{"compound": "NiAl", "space_group": "R-3m", "method": "PBEsol", "resistivity from phonons at 300 K (in the basal plane) [μΩ cm]": 7.069, "resistivity from phonons at 300 K (along c) [μΩ cm]": 3.581, "electron-phonon coupling constant λ": 0.191, "electrons' mean free path at 300 K [nm]": 18.52, "experiment": "NiAl (Pm-3m): resistivity = 9.3 μΩ cm (300 K)"}
{"compound": "GaP", "method": "LDA (VWN)", "calculated band gap [eV]": 1.43, "experiment": "band gap = 2.26 eV (approximate)"}
{"compound": "ordered Na0.25Li0.75Br", "space_group": "Pm-3m", "method": "PW91", "remark": "doubtful", "hole mass (harmonic mean over directions) [m_e]": 0.896}
{"compound": "PtCuAl", "space_group": "P3m1", "method": "r2SCAN", "formation energy [eV/atom]": -0.37}